First-principles data

Ni2In-type calcium dihydride [P6<sub>3</sub>/mmc, hexagonal] by revPBE (remark: doubtful: it includes the strain energy of another functional's geometry) -> energy relative to the Pnma structure 63.08 meV/atom
ScGaN2 [R-3m], +1.5% uniaxial strain along [0001], other dimensions held by GGA-PBE -> hole mass (harmonic mean over directions) 0.598 m_e, energy relative to the unstrained cell 2.897 meV/atom, uniaxial stress, positive in tension 5.972 GPa
In2SeS, sheet by HSE (remark: doubtful) -> electron affinity 4.09 eV
Ge<sub>4</sub>Si [Imma, orthorhombic], +1.5% biaxial strain in the (001) plane by GGA-PBEsol -> volume 22.6 Å³/atom
ZrYS<sub>2</sub> [R-3m, rhombohedral], at 12 GPa by GGA-PBE -> lattice constant a 3.693 Å, lattice constant c 18.02 Å, density 5.718 g/cm³, mean distance to the nearest neighbour 2.590 Å, shortest distance from Y to its first shell of neighbours 2.644 Å, longest distance from Y to its first shell of neighbours 2.644 Å
Al<sub>4</sub>TeSe<sub>2</sub>S [P3m1, trigonal], +1.5% shear strain between [1-100] and [11-20] by PBE+D3(BJ) -> hole mass (harmonic mean over directions) 0.314 m_e, energy relative to the unstrained cell 0.590 meV/atom, shear stress 0.502 GPa
GaAl2PAs2 [P3m1], at 3 GPa by GGA-PBEsol -> calculated smallest direct gap 1.559 eV
ZnMg<sub>2</sub>O<sub>3</sub> [P-3m1, trigonal], -3.6% uniaxial strain along [0001] by GW (G0W0@PBE) -> calculated band gap 4.96 eV
Ge3SiO8 [P2], +0.5% biaxial strain in the (001) plane by GGA-PBE -> volume 9.2 Å³/atom
Ge2BiIn3Se8 [C222] by LDA -> formation energy -0.29 eV/atom
titanium monosilicide [Cmmm, orthorhombic], +3% biaxial strain in the (001) plane by GGA-PBE (remark: without LO-TO splitting) -> highest zone-center phonon 345 cm-1
PdAu3In [P3m1] by r²SCAN -> formation energy -0.12 eV/atom
LiMnS2 [R-3m], -2.25% biaxial strain in the (10-10) plane by GGA-PBE (remark: not the ground state) -> magnetic moment 1.00 μB/atom
TiGeSi [Fdd2, orthorhombic], at 4.5 GPa by WC -> density of states within about 0.2 eV of the Fermi level 0.365 states/eV per atom
Co2Pd4Ge2Si [Pm] by GGA-PBE -> formation energy -0.37 eV/atom
NiVP2O8 [P21/m] by r²SCAN -> magnetic moment 0.08 μB/atom
ZnCd<sub>3</sub>MgTe<sub>5</sub> [Cm, monoclinic] by SevenNet-l3i5 (machine-learned potential) -> lowest optical phonon at the zone centre (negative if imaginary) 30.12 cm⁻¹
BaPbSn2O6 [P4/mmm] by GGA-PBEsol -> calculated smallest direct gap 1.734 eV
WSSe [P-6m2, hexagonal], at 4.5 GPa by PET-OMAD-S+D3(BJ) (machine-learned potential) -> volume 16.8 Å³/atom
dhcp palladium, +3% biaxial strain in the (0001) plane by r²SCAN -> density of states within about 0.2 eV of the Fermi level 2.225 states/eV per atom
AlIn<sub>2</sub>BAs<sub>4</sub> [Cm, monoclinic] by GGA-PBEsol -> formation energy -0.01 eV/atom
Mg<sub>2</sub>GeSiO<sub>6</sub> [R3, rhombohedral] by r²SCAN -> hole mass (harmonic mean over directions) 2.173 m_e
Sn<sub>2</sub>PdPt [P-3m1, trigonal] by GGA-PBE -> elastic constant C13 80.84 GPa, elastic constant C33 202.9 GPa, elastic constant C44 53.43 GPa, Poisson's ratio (Hill average) 0.360, longitudinal speed of sound in a polycrystal 3.853 km/s, transverse speed of sound in a polycrystal 1.801 km/s
CoPtIr<sub>2</sub>Si<sub>4</sub> [Pm, monoclinic] by GGA-PBEsol -> density of states within about 0.2 eV of the Fermi level 0.248 states/eV per atom